Computed values

Within revPBE+D3(BJ)-ATM, ScAsO4 (I-4) is found to have a V/N of 20 Å3/atom. monoclinic Ge2 Si4 W3 (No. 8) was studied in DFT-r2SCAN, where its formation energy equals -0.1 eV/atom. cubic Fe1 H6 Mg1 Zn1 (No. 216) was studied in GW (G₀W₀@PBE), where its calculated minimum direct band gap equals 2.776 eV. Within DFT-PBEsol, tetragonal Mo1 O6 Te1 (No. 99) (keeping the WMoO₆ lattice) is found to have a calculated minimum direct band gap of 1.240 eV. Within DFT-PBEsol, rhombohedral Co3 Pt1 S2 Si1 (No. 166) is found to have a length of lattice vector a of 4.852 Å, a c of 13.44 Å, a D_calc of 8.438 g/cm³ and a ⟨dNN⟩ of 2.256 Å. Within DFT-r2SCAN, HfTiN2 (P4/mmm) (on the lattice of HfZrN2) is found to have a density of states within about 0.2 eV of the Fermi energy of 0.470 states/eV per atom, an average vF of 6.660 10⁵ m/s, a modulus of rigidity (Hill average) of 137.4 GPa, an isotropic Young's modulus in the Voigt–Reuss–Hill (VRH) scheme of 329.4 GPa, an elastic modulus C11 of 377.2 GPa and an elastic modulus C12 of 88.98 GPa. trigonal N6 Nb2 Ti3 Zr1 (No. 156) (pressurized to 8 GPa) was studied in PET-OMAD-S (machine-learned potential), where its V/N equals 10 Å3/atom. Within DFT-PBEsol, smithsonite (zinc(II) carbonate) (pressurized to 20 GPa) is found to have an effective mass of electrons of 0.76 m0. tetragonal Fe2 Pt1 Ru1 (No. 123) (pressurized to 2 GPa) was studied in vdW-DF-cx, where its net spin moment equals 1.4 μB per atom. Within DFT-r2SCAN, orthorhombic Ag1 Co3 (No. 47) (under biaxial strain of +3% in the (001) plane, other dimensions fixed) is found to have a density of states within about 0.2 eV of the Fermi energy of 0.846 states/eV per atom, an average vF of 3.600 10⁵ m/s, a spin polarization near EF of -68.90 % and a largest atomic spin magnetic moment of 2.006 μ_B. Within DFT-PBE, hexagonal Al1 N1 Ti2 (No. 194) is found to have a V/N of 13 Å3/atom. Within DFT-PBEsol, GeSn2N4 (P21/m) (+3% biaxial strain in the (001) plane) (remark: doubtful: the gap is so narrow that the bands may be crossed or inverted) is found to have a calculated minimum direct band gap of 0.138 eV. tetragonal zirconium orthogermanate (No. 115) was studied in DFT-PBE (remark: doubtful), where its harmonic average of the effective mass of holes over crystal directions equals 1.526 m0. When As2O3 (monoclinic, P21/c) is measured, the band gap is 4.0 eV. trigonal diarsenic trioxide (No. 164) was studied in HSE06@PBE, where its calculated minimum direct band gap equals 2.607 eV. Within DFT-PBEsol, rhombohedral Co4 Fe2 In1 Pb1 (No. 166) is found to have a net spin moment of 1.4 μB per atom. monoclinic Hf1 O6 Sr2 Ti1 (No. 12) was studied in LAK (remark: doubtful: it includes the strain energy of another functional's geometry), where its formation energy equals -3.6 eV/atom.